Simulation summary

Sc₃ZnC (Cmcm)
functional: HSE
formation energy: -0.47 eV/atom

Zn₄Sb₃PI₄ (Cm)
functional: LDA
formation energy: -0.45 eV/atom

Ti3Ni4Ge4 (Immm)
functional: MACE-MPA-0 (machine-learned potential)
formation energy: -0.57 eV/atom

AgNCS (P2₁/m)
functional: r²SCAN
remark: doubtful: it includes the strain energy of another functional's geometry
formation energy: 0.22 eV/atom
measured: AgNCS (C2/c): formation enthalpy 21 kcal/mol

In3AlP2Sb2 (Cmm2)
functional: r²SCAN
formation energy: -0.29 eV/atom

Ir₂NiCu₂Al₅ (Amm2)
functional: r²SCAN
formation energy: -0.64 eV/atom

ScNbCo₂Sb₂ (Pmn2₁)
functional: r2SCAN+rVV10
formation energy: -0.64 eV/atom

ZrPdIn₂ (Cmcm)
functional: r2SCAN+rVV10
formation energy: -0.51 eV/atom

Hf₂WTiO₈ (Cmm2)
functional: GGA-PBEsol
formation energy: -2.94 eV/atom

In3Ga2Te3Se2 (I4/mmm)
functional: GGA-PBEsol
formation energy: -0.30 eV/atom

Ta2MoSi2C5 (P3m1)
functional: GGA-PBEsol
formation energy: 0.17 eV/atom

Ag2PbBr4 (C2/m)
functional: WC
remark: doubtful: it includes the strain energy of another functional's geometry
formation energy: -0.62 eV/atom

LaGd₅PtMg₂ (Amm2)
functional: MS-B86bl
remark: doubtful: it includes the strain energy of another functional's geometry
formation energy: -0.27 eV/atom

Sc₃SiC (Pm-3m)
functional: GGA-PBEsol
formation energy: -0.75 eV/atom

HfRuSi (Pnma)
functional: r²SCAN
formation energy: -0.97 eV/atom

Ni6Zn8Ga (R-3)
functional: PET-OMat-S (machine-learned potential)
formation energy: -0.17 eV/atom

Cs₂K₂Ta₃BiO₁₂ (Fmmm)
functional: BLYP
remark: doubtful: it includes the strain energy of another functional's geometry
formation energy: -2.32 eV/atom

Mg₂Cd₂S₂TeSe (Pm)
functional: r²SCAN
formation energy: -1.07 eV/atom

Pt₈Zn₄SiGe₃ (Cm)
functional: r²SCAN
formation energy: -0.52 eV/atom

Pd₂Pt₅Au₃Ag (Cm)
functional: PET-OMat-S (machine-learned potential)
formation energy: 0.01 eV/atom

Si8C6SnGe (Pm)
functional: PET-OMat-S (machine-learned potential)
formation energy: 0.19 eV/atom

TiVO4 (I41md)
functional: GAM
remark: doubtful: it includes the strain energy of another functional's geometry
formation energy: -2.22 eV/atom

VSe₂ (vanadium(IV) selenide) (C2/m)
functional: rev-vdW-DF2
formation energy: -0.72 eV/atom

BNbO₄ (F-43m)
functional: HSE
formation energy: -2.59 eV/atom

IrNi₂Sb₆ (P-31m)
functional: r²SCAN
formation energy: -0.23 eV/atom

AlIn₂B₃P₃Sb₃ (P31m)
functional: PET-OMAD-S (machine-learned potential)
formation energy: 0.06 eV/atom

InGa₃Al₈As₁₂ (Cm)
functional: PET-OMAD-S (machine-learned potential)
formation energy: -0.38 eV/atom

Sc5RuAl4 (P4/mmm)
functional: SevenNet-0 (machine-learned potential)
formation energy: -0.53 eV/atom

TaRh₂ (Cmmm)
functional: PET-OMat-S (machine-learned potential)
formation energy: -0.59 eV/atom

HfZr₃Ni₄Ge₄ (Pm)
functional: PET-OMat-S (machine-learned potential)
formation energy: -0.77 eV/atom

MgRh₂Bi₄ (R-3m)
functional: HSE
remark: doubtful: it includes the strain energy of another functional's geometry
formation energy: -0.33 eV/atom

Ti4NbGa3 (I4/mcm)
functional: r2SCAN+D3(BJ)-ATM
remark: doubtful: it includes the strain energy of another functional's geometry
formation energy: -0.50 eV/atom